First-principles data

| formula | symmetry | theory | theoretical energy band gap [eV] |
|---|---|---|---|
| Mn3Ge5 | P-4n2, #118 | r²SCAN | 0.00 |
| Mg5I2O12 | R-3, #148 | HSE06 | 4.03 |
| Os2TiGe | Fm-3m, #225 | r2SCAN+rVV10 | 0.00 |
| ScSnF7 | Imma | HSE06 | 7.62 |